Relaxed structures from a DFT study of the reaction GeH2(g) + Cl* → GeH2Cl* (insertion in a surface bond) at a surface Sn atom next to Ge on Cl-covered Ge(001)-2×1

They can include metastable forms and reference structures, such as a clean host or a free molecule. Learned potentials proposed many of the starting structures, and made any amorphous part.

A slab (Cl16Ge112H34Sn), relaxed in r2SCAN+rVV10 with the first 64 atoms held:
163
Lattice="16.001 0 0 0 16.001 0 0 0 27.5" pbc="T T F"
H 2 0.829 6
H 6 0.829 6
H 10.001 0.829 6
H 14.001 0.829 6
H 2 3.171 6
H 6 3.171 6
H 10.001 3.171 6
H 14.001 3.171 6
H 2 4.829 6
H 6 4.829 6
H 10.001 4.829 6
H 14.001 4.829 6
H 2 7.171 6
H 6 7.171 6
H 10.001 7.171 6
H 14.001 7.171 6
H 2 8.83 6
H 6 8.83 6
H 10.001 8.83 6
H 14.001 8.83 6
H 2 11.172 6
H 6 11.172 6
H 10.001 11.172 6
H 14.001 11.172 6
H 2 12.83 6
H 6 12.83 6
H 10.001 12.83 6
H 14.001 12.83 6
H 2 15.172 6
H 6 15.172 6
H 10.001 15.172 6
H 14.001 15.172 6
Ge 2 2 7
Ge 6 2 7
Ge 10.001 2 7
Ge 14.001 2 7
Ge 2 6 7
Ge 6 6 7
Ge 10.001 6 7
Ge 14.001 6 7
Ge 2 10.001 7
Ge 6 10.001 7
Ge 10.001 10.001 7
Ge 14.001 10.001 7
Ge 2 14.001 7
Ge 6 14.001 7
Ge 10.001 14.001 7
Ge 14.001 14.001 7
Ge 0 2 8.414
Ge 4 2 8.414
Ge 8.001 2 8.414
Ge 12.001 2 8.414
Ge 0 6 8.414
Ge 4 6 8.414
Ge 8.001 6 8.414
Ge 12.001 6 8.414
Ge 0 10.001 8.414
Ge 4 10.001 8.414
Ge 8.001 10.001 8.414
Ge 12.001 10.001 8.414
Ge 0 14.001 8.414
Ge 4 14.001 8.414
Ge 8.001 14.001 8.414
Ge 12.001 14.001 8.414
Ge 4.026 0 9.823
Ge 7.969 0 9.825
Ge 12.026 0 9.821
Ge 15.975 0 9.822
Ge 4.028 3.997 9.819
Ge 7.968 4.006 9.836
Ge 12.016 3.996 9.816
Ge 15.986 3.998 9.816
Ge 4.033 8 9.827
Ge 7.965 8.001 9.833
Ge 12.025 8 9.819
Ge 15.982 8.001 9.822
Ge 4.028 12.004 9.819
Ge 7.968 11.995 9.836
Ge 12.017 12.004 9.816
Ge 15.986 12.004 9.816
Ge 2 0 11.162
Ge 9.999 0 11.16
Ge 2.01 4.004 11.164
Ge 10 4.011 11.175
Ge 2.009 8.001 11.166
Ge 10 8 11.161
Ge 2.01 11.997 11.164
Ge 10 11.989 11.176
Ge 5.995 0 11.314
Ge 14 0 11.304
Ge 5.983 4.011 11.323
Ge 14.001 3.976 11.269
Ge 5.993 8.001 11.335
Ge 14.002 8 11.291
Ge 5.984 11.989 11.323
Ge 14.001 12.025 11.269
Ge 2 2.002 12.537
Ge 10 2 12.54
Ge 2.027 6.002 12.547
Ge 2.028 9.999 12.547
Ge 2 14 12.537
Ge 10 14.001 12.541
Ge 10.018 6.019 12.56
Ge 10.019 9.981 12.561
Ge 14.01 5.965 12.698
Ge 14.012 10.036 12.697
Ge 5.991 2.002 12.771
Ge 14.003 1.998 12.754
Ge 5.97 6.002 12.804
Ge 5.971 9.999 12.804
Ge 5.991 13.999 12.772
Ge 14.003 14.003 12.754
Ge 0.067 5.97 14.009
Ge 0.069 10.03 14.009
Ge 0.084 2 14.075
Ge 3.903 2.003 14.09
Ge 8.085 1.977 14.083
Ge 11.92 1.997 14.077
Ge 8.083 5.962 14.067
Ge 11.984 5.992 14.07
Ge 8.084 10.037 14.067
Ge 11.986 10.01 14.07
Ge 0.085 14 14.074
Ge 3.903 13.998 14.09
Ge 8.085 14.022 14.084
Ge 11.92 14.005 14.077
Ge 3.887 6.033 14.168
Ge 3.888 9.969 14.168
Ge 0.577 8 15.231
Ge 11.172 8.003 15.169
Ge 0.731 0 15.33
Ge 3.252 0.001 15.34
Ge 8.75 -0.001 15.343
Ge 11.27 0.001 15.337
Ge 0.717 4.007 15.324
Ge 8.743 3.979 15.3
Ge 11.262 4.006 15.312
Ge 0.717 11.993 15.324
Ge 8.745 12.019 15.301
Ge 11.264 11.997 15.312
Ge 3.238 3.997 15.355
Ge 3.077 8.001 15.437
Ge 3.239 12.005 15.355
Sn 8.404 7.998 15.672
Cl 6.16 8.005 16.639
Cl 15.547 8.001 17.135
Cl 15.988 0 17.35
Cl 15.944 4.033 17.333
Cl 8.034 4.094 17.342
Cl 8.038 11.903 17.343
Cl 15.944 11.967 17.333
Cl 3.984 0.002 17.364
Cl 8.015 0 17.366
Cl 12.007 0.001 17.359
Cl 3.953 3.973 17.385
Cl 11.957 4.058 17.357
Cl 11.96 11.946 17.356
Cl 3.954 12.03 17.385
Cl 11.676 8.001 17.544
Cl 3.168 8.003 17.593
Ge 9.436 7.99 18.119
H 9.382 6.724 18.97
H 9.372 9.248 18.981

A slab (Cl16Ge112H34Sn), relaxed in r2SCAN+rVV10 with the first 64 atoms held:
163
Lattice="16.001 0 0 0 16.001 0 0 0 27.5" pbc="T T F"
H 2 0.829 6
H 6 0.829 6
H 10.001 0.829 6
H 14.001 0.829 6
H 2 3.171 6
H 6 3.171 6
H 10.001 3.171 6
H 14.001 3.171 6
H 2 4.829 6
H 6 4.829 6
H 10.001 4.829 6
H 14.001 4.829 6
H 2 7.171 6
H 6 7.171 6
H 10.001 7.171 6
H 14.001 7.171 6
H 2 8.83 6
H 6 8.83 6
H 10.001 8.83 6
H 14.001 8.83 6
H 2 11.172 6
H 6 11.172 6
H 10.001 11.172 6
H 14.001 11.172 6
H 2 12.83 6
H 6 12.83 6
H 10.001 12.83 6
H 14.001 12.83 6
H 2 15.172 6
H 6 15.172 6
H 10.001 15.172 6
H 14.001 15.172 6
Ge 2 2 7
Ge 6 2 7
Ge 10.001 2 7
Ge 14.001 2 7
Ge 2 6 7
Ge 6 6 7
Ge 10.001 6 7
Ge 14.001 6 7
Ge 2 10.001 7
Ge 6 10.001 7
Ge 10.001 10.001 7
Ge 14.001 10.001 7
Ge 2 14.001 7
Ge 6 14.001 7
Ge 10.001 14.001 7
Ge 14.001 14.001 7
Ge 0 2 8.414
Ge 4 2 8.414
Ge 8.001 2 8.414
Ge 12.001 2 8.414
Ge 0 6 8.414
Ge 4 6 8.414
Ge 8.001 6 8.414
Ge 12.001 6 8.414
Ge 0 10.001 8.414
Ge 4 10.001 8.414
Ge 8.001 10.001 8.414
Ge 12.001 10.001 8.414
Ge 0 14.001 8.414
Ge 4 14.001 8.414
Ge 8.001 14.001 8.414
Ge 12.001 14.001 8.414
Ge 4.024 0.001 9.821
Ge 7.967 0 9.822
Ge 15.975 0.001 9.819
Ge 4.031 3.999 9.825
Ge 7.973 4.004 9.834
Ge 12.024 3.996 9.82
Ge 15.983 4.002 9.826
Ge 4.028 7.999 9.825
Ge 7.968 8 9.829
Ge 12.031 7.999 9.82
Ge 15.98 7.999 9.826
Ge 4.019 12.005 9.816
Ge 7.972 11.998 9.827
Ge 12.024 12.004 9.816
Ge 15.976 12.001 9.819
Ge 12.027 15.999 9.823
Ge 1.998 0.008 11.162
Ge 9.995 0.001 11.158
Ge 2.011 4.014 11.17
Ge 10.005 4.006 11.171
Ge 2.006 7.997 11.17
Ge 10.004 7.977 11.154
Ge 2 12 11.162
Ge 10.004 11.981 11.165
Ge 5.994 0.012 11.309
Ge 14.004 0.004 11.303
Ge 5.994 4.02 11.326
Ge 13.999 3.996 11.294
Ge 5.993 7.983 11.322
Ge 14.004 7.996 11.304
Ge 5.984 12.001 11.3
Ge 13.997 12.007 11.291
Ge 2.003 2.009 12.539
Ge 9.999 1.996 12.541
Ge 2.004 10.002 12.543
Ge 10.026 9.97 12.535
Ge 1.992 14.005 12.531
Ge 9.998 13.992 12.531
Ge 2.033 6.007 12.566
Ge 10.016 6.001 12.56
Ge 13.996 5.986 12.749
Ge 13.994 10.013 12.738
Ge 5.997 2.009 12.772
Ge 14.007 2.001 12.757
Ge 6.013 6.004 12.82
Ge 5.955 10.004 12.75
Ge 5.976 14.005 12.754
Ge 14.009 14.003 12.751
Ge 0.077 5.986 14.045
Ge 0.068 10.016 14.047
Ge 8.062 10.001 13.999
Ge 0.089 2.008 14.079
Ge 3.909 2.013 14.09
Ge 8.088 2.007 14.089
Ge 11.921 2 14.072
Ge 8.121 6.023 14.105
Ge 11.936 6.012 14.096
Ge 11.935 9.933 14.091
Ge 3.893 9.986 14.121
Ge 0.087 14.003 14.08
Ge 3.896 14.009 14.078
Ge 11.921 14.013 14.062
Ge 8.064 14.064 14.072
Ge 3.924 6.032 14.164
Ge 8.792 12.006 15.138
Ge 0.734 0.006 15.332
Ge 3.254 0.009 15.335
Ge 8.76 0.022 15.344
Ge 11.278 0.003 15.335
Ge 0.73 4.01 15.337
Ge 8.754 4.006 15.317
Ge 11.271 3.999 15.322
Ge 0.654 8 15.28
Ge 0.726 11.997 15.333
Ge 3.251 12.009 15.335
Ge 11.309 11.983 15.275
Ge 3.253 4.006 15.362
Ge 3.155 8.022 15.408
Ge 11.287 7.97 15.427
Sn 8.536 8.098 15.73
Cl 6.357 7.385 16.645
Cl 15.832 7.996 17.266
Cl 8.058 11.759 17.35
Cl 4.029 12.044 17.349
Cl 15.971 11.992 17.349
Cl 15.996 -0.001 17.353
Cl 3.964 3.976 17.391
Cl 8.073 3.988 17.364
Cl 11.999 3.99 17.351
Cl 15.973 4.01 17.35
Cl 12.276 8.008 17.361
Cl 11.884 12.019 17.357
Cl 8.021 15.911 17.368
Cl 3.996 15.996 17.357
Cl 12.012 15.985 17.358
Cl 3.389 8.187 17.542
Ge 8.689 9.57 18.005
H 9.993 9.98 18.688
H 7.561 9.436 19.028

A slab (Cl16Ge112H34Sn), relaxed in r2SCAN+rVV10 with the first 64 atoms held:
163
Lattice="16.001 0 0 0 16.001 0 0 0 27.5" pbc="T T F"
H 2 0.829 6
H 6 0.829 6
H 10.001 0.829 6
H 14.001 0.829 6
H 2 3.171 6
H 6 3.171 6
H 10.001 3.171 6
H 14.001 3.171 6
H 2 4.829 6
H 6 4.829 6
H 10.001 4.829 6
H 14.001 4.829 6
H 2 7.171 6
H 6 7.171 6
H 10.001 7.171 6
H 14.001 7.171 6
H 2 8.83 6
H 6 8.83 6
H 10.001 8.83 6
H 14.001 8.83 6
H 2 11.172 6
H 6 11.172 6
H 10.001 11.172 6
H 14.001 11.172 6
H 2 12.83 6
H 6 12.83 6
H 10.001 12.83 6
H 14.001 12.83 6
H 2 15.172 6
H 6 15.172 6
H 10.001 15.172 6
H 14.001 15.172 6
Ge 2 2 7
Ge 6 2 7
Ge 10.001 2 7
Ge 14.001 2 7
Ge 2 6 7
Ge 6 6 7
Ge 10.001 6 7
Ge 14.001 6 7
Ge 2 10.001 7
Ge 6 10.001 7
Ge 10.001 10.001 7
Ge 14.001 10.001 7
Ge 2 14.001 7
Ge 6 14.001 7
Ge 10.001 14.001 7
Ge 14.001 14.001 7
Ge 0 2 8.414
Ge 4 2 8.414
Ge 8.001 2 8.414
Ge 12.001 2 8.414
Ge 0 6 8.414
Ge 4 6 8.414
Ge 8.001 6 8.414
Ge 12.001 6 8.414
Ge 0 10.001 8.414
Ge 4 10.001 8.414
Ge 8.001 10.001 8.414
Ge 12.001 10.001 8.414
Ge 0 14.001 8.414
Ge 4 14.001 8.414
Ge 8.001 14.001 8.414
Ge 12.001 14.001 8.414
Ge 4.026 0 9.82
Ge 7.974 0 9.82
Ge 12.034 0 9.818
Ge 15.977 0 9.821
Ge 4.026 3.999 9.82
Ge 7.979 4 9.823
Ge 12.029 4 9.823
Ge 15.974 4.001 9.822
Ge 4.029 8.001 9.825
Ge 7.972 8.001 9.823
Ge 12.024 8.002 9.827
Ge 15.971 8.001 9.821
Ge 4.027 12 9.823
Ge 7.978 12 9.826
Ge 12.02 11.997 9.83
Ge 15.97 12.001 9.822
Ge 10.007 15.999 11.148
Ge 2.002 0.001 11.161
Ge 2 4.002 11.159
Ge 10.005 4.007 11.166
Ge 1.998 8.003 11.157
Ge 9.994 8.004 11.166
Ge 1.997 12.004 11.156
Ge 9.996 11.982 11.184
Ge 5.998 -0.001 11.303
Ge 14.006 0 11.306
Ge 6 3.997 11.298
Ge 14.003 4.002 11.309
Ge 6.003 8.002 11.313
Ge 14 8.002 11.31
Ge 6.003 12.002 11.306
Ge 13.998 11.998 11.311
Ge 2.004 2.003 12.536
Ge 10.008 1.995 12.526
Ge 1.997 6.003 12.534
Ge 10.001 6.011 12.543
Ge 1.988 10.004 12.53
Ge 2.002 14.002 12.536
Ge 10.007 14.006 12.528
Ge 9.979 9.978 12.578
Ge 6 1.998 12.756
Ge 14.008 1.999 12.761
Ge 6.007 5.99 12.752
Ge 14.001 6.002 12.766
Ge 6.003 10.008 12.767
Ge 13.994 9.999 12.771
Ge 5.999 14.005 12.759
Ge 14.005 14.002 12.762
Ge 0.094 2.002 14.079
Ge 3.916 2.001 14.078
Ge 8.092 1.975 14.061
Ge 11.919 1.996 14.07
Ge 0.09 6.002 14.084
Ge 3.918 5.999 14.062
Ge 8.084 5.994 14.068
Ge 11.915 6.021 14.081
Ge 0.085 10.003 14.085
Ge 3.907 10.011 14.057
Ge 8.062 10.021 14.129
Ge 11.909 9.982 14.095
Ge 0.091 14.001 14.079
Ge 3.914 14.001 14.079
Ge 8.092 14.027 14.062
Ge 11.916 14.004 14.073
Ge 0.742 0.001 15.333
Ge 3.263 0.001 15.333
Ge 8.749 0.002 15.332
Ge 11.269 0.002 15.333
Ge 0.745 4.001 15.337
Ge 3.268 4.007 15.327
Ge 8.75 3.981 15.267
Ge 11.266 4.004 15.304
Ge 0.753 8.002 15.336
Ge 3.271 8.007 15.303
Ge 0.742 12.003 15.338
Ge 3.264 12 15.333
Ge 8.743 12.045 15.31
Ge 11.264 12.003 15.32
Ge 11.318 7.997 15.41
Sn 8.632 7.984 15.695
Cl 8 0.021 17.349
Cl 4.035 4.035 17.342
Cl 8.065 4.021 17.326
Cl 11.945 4.015 17.349
Cl 12.34 7.983 17.316
Cl 4.033 8.05 17.322
Cl 4.024 11.984 17.345
Cl 11.984 12.008 17.349
Cl 8.042 12.068 17.343
Cl 0.004 0.002 17.354
Cl 4 0.004 17.354
Cl 12.008 0.007 17.353
Cl 0.008 4 17.358
Cl 0.097 8.002 17.384
Cl 0.003 12.006 17.358
H 6.529 6.54 18.005
Ge 7.753 7.429 18.125
H 8.904 6.823 18.912
Cl 7.129 9.212 19.144
